[r2SCAN] H_i at the SiO₂/GaN interface for both polarities of GaN, N-face (0001̄) GaN/SiO₂ interface 2, 4.8 Å on the GaN side, bonded to 1 N in charge state +1, to 3 Ga in charge state -1 (remark: one site in one model; one charge is only metastable; the same calculation in HSE06 missed its lab check): thermodynamic charge-state transition energy (+1/0) from the valence band top of GaN = 3.10 eV